Calculated properties

[PW6B95-D3(BJ)//ωB97X-D3(BJ)] abstraction reaction H + Sb(N(CH₃)₂)3 → Sb(CH₃NCH₂)(N(CH₃)₂)2 + H₂ (gas phase): enthalpy change from reactants to products at 298 K = -62.4 kJ mol⁻¹
[CCSD(T)//ωB97X-D3(BJ)] gas-phase ligand exchange between BBr₃ and Al(C₂H₅)₃ to form BBr₂CH₂CH₃ and Al(C₂H₅)₂Br (remark: not checked against measurements): enthalpy change from reactants to products at 298 K = -138.4 kJ mol⁻¹
[PBE0-D3(BJ)//ωB97X-D3(BJ)] abstraction (EtCp)Rh(CO)2 + NH₂ → Rh(cyclo[C(CHCH₃)CHCHCHCH])(CO)₂ + NH₃ in the gas phase (remark: the same calculation in ωB97M-V missed its lab check on transition metals' reaction enthalpies): enthalpy change from reactants to products at 298 K = -84.6 kJ mol⁻¹
[ωB97M-V//ωB97X-D3(BJ)] formation of [CuH(acac)Cl] from [Cu(acac)] and HCl by gas-phase oxidative addition, acac: acetylacetonate (remark: this method missed its lab check on transition metals' reaction enthalpies; a species has a lower, rearranged form; a species is a high-lying triplet, not what would really form): enthalpy change from reactants to products at 298 K = 138.6 kJ mol⁻¹, molar Gibbs energy change on reaction at 100 °C and a pressure of 1 bar = 182.5 kJ mol⁻¹, molar Gibbs energy change on reaction at 200 °C and a pressure of 1 bar = 194.5 kJ mol⁻¹, molar Gibbs energy change on reaction at 300 °C and a pressure of 1 bar = 206.4 kJ mol⁻¹, molar Gibbs energy change on reaction at 400 °C and a pressure of 1 bar = 218.1 kJ mol⁻¹